Calculated properties

r2SCAN+rVV10 gives the reaction Si-O + H2 → Si-H + H-O of one molecule with one Si-O bond in amorphous SiO2 of low density (at one 1.64 Å bond picked for a low product, with the attacked Si bonded to 4 O, and the leaving O to 2 Si at an angle of 134° to the bond, with the molecule beside it, before it reacts) (remark: the glass is a bond-switching model) a Si–O distance for the scissile bond (attacked to departing atom) of 1.64 angstrom, an internuclear distance r between the target silicon and the molecule's hydrogen atom that attacks it of 3.49 angstrom, a distance between the molecule's attacking and transferred hydrogen atoms of 0.75 angstrom and a distance between the leaving-group oxygen and the transferring hydrogen of 3.15 angstrom.
r2SCAN+rVV10 gives the reaction Si-O + H2 → Si-H + H-O of one molecule with one Si-O bond in amorphous Al2SiO5 (at one 1.62 Å bond picked as typical, with the attacked Si bonded to 5 O, and the leaving O to 1 Si and 2 Al at angles of 93° and 132° to the bond, with the molecule beside it, before it reacts) (remark: a learned potential made the glass) a Si–O distance for the scissile bond (attacked to departing atom) of 1.62 angstrom, an internuclear distance r between the target silicon and the molecule's hydrogen atom that attacks it of 5.09 angstrom, a distance between the molecule's attacking and transferred hydrogen atoms of 0.74 angstrom and a distance between the leaving-group oxygen and the transferring hydrogen of 3.89 angstrom.